First-principles data

vacuum-separated HfO<sub>2</sub> (011) slab containing 8 cation planes and constructed from the non-centrosymmetric orthorhombic structure (space group Pca2_1), polar axis c, with 1 × (O²⁻ added on the positive face and O²⁻ taken off on the negative face) per 37 Å² cell by r²SCAN+rVV10 (remark: not checked against measurements; it may have no barrier to the lower form; only metastable) → effective co-ordination number of cation layer 7, counting inwards from the face with positive bound polarisation charge 6.3, effective co-ordination number of cation layer 8, counting inwards from the face with positive bound polarisation charge 4.8
slab model of the antipolar orthorhombic Pbca Hf<sub>0.5</sub>Zr<sub>0.5</sub>O<sub>2</sub> (011) surface (free-standing, 7 cation layers), 10.0 x 5.2 x 5.1 Å reference cell for hkl, interleaved Hf and Zr planes, uncovered surfaces by r²SCAN+rVV10 (remark: not checked against measurements) → ECN of cation layer 7 from the higher-vacuum-level face 4.7
vacuum-separated ZrO<sub>2</sub> (001) slab containing 8 cation planes and constructed from the non-centrosymmetric orthorhombic structure (space group Pca2_1), bare surfaces, in-plane lattice vectors optimized, as-cleaved areas, polar c-axis, faces assigned from the as-cleaved polarization by r²SCAN+rVV10 (remark: not checked against measurements; the film left that phase as it relaxed, and what it became depends on the search) → effective co-ordination number of cation layer 7, counting inwards from the face with positive bound polarisation charge 6.1, effective co-ordination number of cation layer 8, counting inwards from the face with positive bound polarisation charge 4.9
anatase TiO<sub>2</sub> (100) (bulk I41/amd, free-standing slab, 12 cation layers), nothing adsorbed on either face by r²SCAN+rVV10 (remark: not checked against measurements) → ECN of cation layer 7 from the higher-vacuum-level face 6.0, ECN of cation layer 8 from the higher-vacuum-level face 5.9, ECN of cation layer 9 from the higher-vacuum-level face 6.0, ECN of cation layer 10 from the higher-vacuum-level face 5.9, ECN of cation layer 11 from the higher-vacuum-level face 5.7, ECN of cation layer 12 from the higher-vacuum-level face 4.5
(0001) slab in vacuum with 10 cation layers cleaved from bulk wurtzite ZnO (space group P6_3mc), nothing adsorbed on either face by r²SCAN+rVV10 (remark: not checked against measurements; the relaxation didn't fully converge) → effective co-ordination number of cation layer 7, counting inwards from the face with positive bound polarisation charge 4.0, effective co-ordination number of cation layer 8, counting inwards from the face with positive bound polarisation charge 4.0, effective co-ordination number of cation layer 9, counting inwards from the face with positive bound polarisation charge 3.9, effective co-ordination number of cation layer 10, counting inwards from the face with positive bound polarisation charge 3.8
8-cation-layer α-Al<sub>2</sub>O<sub>3</sub>(0001) slab (corundum, R-3c) in vacuum, nitrogen incorporated at both surfaces, 1 × (2 N replacing 3 O) per side in each 20 Å² surface cell, axes of the 4.8 × 4.8 × 13.0 Å cell by r²SCAN+rVV10 (remark: not checked against measurements; it may have no barrier to the lower form; only metastable) → ECN of cation layer 7 from the higher-vacuum-level face 4.6, ECN of cation layer 8 from the higher-vacuum-level face 3.9